LAK on r2SCAN geometries run on amorphous gallium zinc oxide with an atomic Ga:Zn ratio of 1:2, O atom (bonded to 1 Ga and 3 Zn; 3.86 Å from the defect) at interstitial H (charge +1; as a hydroxyl; nearest metals Zn at 2.3 Å, Ga at 2.4 Å, Ga at 2.8 Å, Zn at 3.0 Å and Zn at 3.1 Å) (remark: such values missed their lab check; a learned potential made the glass; includes a lasting rearrangement of the glass) finished: quadrupole coupling C_Q of ¹⁷O = -1.66 MHz
HSE06-D3//r2SCAN+rVV10 run on AlMeCl2 adsorbed on α-quartz SiO2(0001) with 9.7 geminal silanols per nm², 0.70 intact molecules per nm² (remark: the same calculation in r2SCAN+rVV10 missed its lab check; counts from the monomer, though the vapour can be largely dimers) finished: adsorption energy (negative if bound) = -1.52 eV
r2SCAN run on N on O's site in amorphous In-Zn oxide (In:Zn = 1:5), at an O site originally bonded to Zn at 1.98 Å, Zn at 2.01 Å, In at 2.16 Å, In at 2.23 Å (remark: a learned potential made the glass; not checked against measurements, and a related check on crystals missed; one site in one model) finished: reaction energy of filling the O vacancy (negative if favourable) (from ½N2, charge 0 when empty and -1 when filled, Fermi level at the conduction band minimum) = 0.31 eV, reaction energy of filling the O vacancy (negative if favourable) (from ½N2, charge +2 when empty and -1 when filled, Fermi level at the conduction band minimum) = 0.72 eV
ωB97M-V with measured sublimation enthalpies run on solid rhodium formation via RhF6(g) + 3/2 N2H4(g) → Rh(s) + 3/2 N2(g) + 6 HF(g) (remark: this method missed its lab check) finished: reaction enthalpy at 298 K = -11.68 eV
r2SCAN run on the Si adatom on Rh/Si-terminated B20 RhSi(100), ideal cut, lowest-energy termination (remark: not checked against measurements) finished: effective formation energy (against the bulk, stoichiometric crystal at 300 °C) = 1.19 eV
transition-state theory on optB88-vdW//r2SCAN+rVV10 run on Mo(110) (clean surface), reaction Mo(NMe2)4 → Mo(NMe2)3* + NMe2* (Mo(NMe2)4 = tetrakis(dimethylamido)molybdenum) at a full inhibitor layer of acetylacetone (enol) (bound by Hacac → C5H7O2* + ½ H2; 3.3 per nm²), less one molecule per cell,, 1.54 nm² slab cell, gas phase at 10 Pa (remark: not checked against measurements; a product has no bond to the surface, and might desorb; a structure isn't fully relaxed; from a constrained structure, not a true saddle; the product can fall back, so it assumes a further step that takes 1 s; with estimated vibrations) finished: log10 of the net rate per site in s⁻¹, ignoring competing reactions (150 °C) = -16.2, log10 of the net rate per site in s⁻¹, ignoring competing reactions (250 °C) = -16.4, log10 of the net rate per site in s⁻¹, ignoring competing reactions (350 °C) = -16.5
RPBE//rev-vdW-DF2 run on bond scission in SiHF3* yielding SiF3* + H* on hexagonal MoSi2(10-11) terminated by Si atoms (remark: the saddle is mainly another motion than the bond's breaking) finished: activation barrier from the adsorbed reactant = 0.71 eV, energy of the transition state relative to the gas-phase reactant = 0.78 eV
transition-state theory with Eckart tunneling on CCSD(T)//ωB97X-D3(BJ) run on the gas-phase oxidative addition W(CO)5 + HCl → WHCl(CO)5 (remark: the same calculation in ωB97M-V missed its lab check on rates; overstated, as the saddle lies below the reactants; may be far slower at low pressure; its basis overbinds saddles with such heavy atoms, so the barrier is probably too low) finished: log10 of the rate constant in cm³ molecule⁻¹ s⁻¹ (100 °C, high-pressure limit) = -9.6, log10 of the rate constant in cm³ molecule⁻¹ s⁻¹ (200 °C, high-pressure limit) = -10.0, log10 of the rate constant in cm³ molecule⁻¹ s⁻¹ (300 °C, high-pressure limit) = -10.4, log10 of the rate constant in cm³ molecule⁻¹ s⁻¹ (400 °C, high-pressure limit) = -10.6
RPBE//r2SCAN+rVV10 run on S/Cu(110) with 8.4 S atoms nm⁻² adsorbed on the originally clean surface, surface area of 0.72 nm² per cell (remark: a rebuilt layer, which a real surface needn't reach; r2SCAN+rVV10 missed its lab check on level shifts) finished: work function = 5.04 eV, change in work function from the unmodified surface = 0.74 eV
r2SCAN+rVV10 run on the 180° domain wall on (010) in polar orthorhombic (Pca21) Zr0.929Ti0.071O2, with the tetragonal pattern reversed and the polar layers in register, which is locally Pbca, one random arrangement of 168 sites finished: lattice constant a (of a single domain) = 5.263 Å, lattice constant b (of a single domain) = 5.037 Å, lattice constant c (of a single domain) = 5.066 Å
r2SCAN+rVV10//rev-vdW-DF2 run on reaction cyclo[CH(SiH)CHCHCHCH]* → cyclo[CH(Si)CHCHCHCH]* + H* on Si-terminated Mo3Si(110) (remark: the same calculation in rev-vdW-DF2 missed its lab check; the top lies below the separated reactants or products) finished: activation barrier from the adsorbed reactant = 0.18 eV
rev-vdW-DF2 run on Sn adatom on free-standing monolayer SnO (remark: a further charge may be stable) finished: most stable charge with Fermi level in mid gap = 0.00 e